PBE gives the (100) surface of scandium orthophosphate (ScPO$_4$) (I$\bar{4}$, #82) (8.6 Å film) an EA of 4.18 eV.

LDA gives the (11$\bar{2}$0) surface of CdHg$_2$Te$_3$ (P3m1, #156) (6.9 Å film) an EA of 4.10 eV.

PBE+D3(BJ) predicts that the (11$\bar{2}$0) surface of Sn$_2$GeSi (R3m, #160) (6.3 Å film, hydrogen-capped) has an EA of 3.37 eV.

PBEsol predicts that the (10$\bar{1}$0) surface of zinc(II) oxide (ZnO) (8.4 Å film) has an EA of 4.86 eV. When it is measured, the electron affinity is 4.6 eV (single crystal, (10-10) face, sputtered and annealed, extrapolated to time zero after annealing, ARUPS).

HSE06 gives neutral gallium on the sulfur site in a sheet of gallium(II) sulfide (GaS) (36-atom cell) (remark: doubtful) an EA of 4.97 eV.

rev-vdW-DF2 gives a 2D sheet of SnGeSe$_2$ (P2$_1$/m, #11) (2 layers) an EA of 4.21 eV.

B3LYP predicts that the (001) surface of scheelite-type lead(II) molybdate (6.0 Å film) has an EA of 3.47 eV.

PBEsol gives the (11$\bar{2}$0) surface of O3-NaScO$_2$ (7.9 Å film) an EA of 1.52 eV.

HSE06@PBE gives the (001) surface of anatase hafnium dioxide (I4$_1$/amd, #141) (13.2 Å film) an EA of 1.76 eV. Experiment gives HfO2 (phase not stated) an electron affinity of 2.7 eV.

PBE+D3 gives the (11$\bar{2}$0) surface of wurtzite aluminium phosphide (11.6 Å film) an EA of 3.80 eV.

r²SCAN gives the (11$\bar{2}$0) surface of Li$_2$SnN$_2$ (P$\bar{3}$m1, #164) (4.9 Å film) an EA of 3.65 eV.

PBEsol+D3 predicts that the (11-20) surface of InAlPAs (R3m) (6.2 Å film) has an EA of 4.70 eV.